Computed values

MgPd14Pt (P4/mmm); DFT (r2SCAN); largest atom-resolved magnetic moment: 0.41 μB; volume magnetization μ_0M: 0.23 T; modulus of the electron spin polarization P(E_F): 51 %; energetic preference for ferromagnetism over the lowest-lying alternative ordering: 5 meV per magnetic atom
lithium strontium hafnium oxide (LiSrHf7O16) (P1, no. 1); DFT (PBEsol) (remark: the magnetic order is undecided); largest atom-resolved magnetic moment: 0.12 μB; volume magnetization μ_0M: 0.03 T; modulus of the electron spin polarization P(E_F): 51 %; energetic preference for ferromagnetism over the lowest-lying alternative ordering: 1 meV per magnetic atom
Ag7Cd4CrSi4S16 (P1, no. 1); r2SCANh; largest atom-resolved magnetic moment: 3.87 μB; volume magnetization μ_0M: 0.08 T
Hg2NiTeO6 (R-3); r2SCAN+U+rVV10; largest atom-resolved magnetic moment: 1.72 μB; volume magnetization μ_0M: 0.00 T; energetic preference for ferromagnetism over the lowest-lying alternative ordering: -7 meV per magnetic atom
Rb16K7MgRh8Cl48 (Cm, no. 8); HSEsol (remark: the magnetic order is undecided); largest atom-resolved magnetic moment: 0.71 μB; volume magnetization μ_0M: 0.00 T
gadolinium ruthenium oxide (Gd3RuO7) (Cmc21, no. 36); DFT (r2SCAN) (remark: the magnetic order is undecided); largest atom-resolved magnetic moment: 6.87 μB; volume magnetization μ_0M: 0.56 T; energetic preference for ferromagnetism over the lowest-lying alternative ordering: -12 meV per magnetic atom
chromium tin oxide (CrSn7O16) (C2, no. 5); r2SCANh (remark: the magnetic order is undecided); largest atom-resolved magnetic moment: 1.72 μB; volume magnetization μ_0M: 0.08 T; energetic preference for ferromagnetism over the lowest-lying alternative ordering: 0.0 meV per magnetic atom
TiTa3 intermetallic (Cmmm, no. 65); DFT (r2SCAN) (remark: the magnetic order is undecided); largest atom-resolved magnetic moment: 0.67 μB; volume magnetization μ_0M: 0.00 T; modulus of the electron spin polarization P(E_F): 0.00 %; energetic preference for ferromagnetism over the lowest-lying alternative ordering: -1 meV per magnetic atom
CrSbF10 (P21/c, no. 14); r2SCAN+U (remark: the magnetic order is undecided); largest atom-resolved magnetic moment: 0.83 μB; volume magnetization μ_0M: 0.07 T; energetic preference for ferromagnetism over the lowest-lying alternative ordering: 0.0 meV per magnetic atom
Ti4MoCo intermetallic (P3m1, no. 156); DFT (r2SCAN); largest atom-resolved magnetic moment: 1.19 μB; volume magnetization μ_0M: 0.26 T; modulus of the electron spin polarization P(E_F): 35 %
DyFe2SiC (Cmcm, no. 63); DFT (r2SCAN) (remark: 4f moments left out); largest atom-resolved magnetic moment: 1.83 μB; volume magnetization μ_0M: 0.00 T; modulus of the electron spin polarization P(E_F): 0.00 %; energetic preference for ferromagnetism over the lowest-lying alternative ordering: -115 meV per magnetic atom
Cs16Ag7Nd8VBr48 (I4/mmm, no. 139); HSEsol (remark: 4f moments left out; the magnetic order is undecided); largest atom-resolved magnetic moment: 3.08 μB; volume magnetization μ_0M: 0.02 T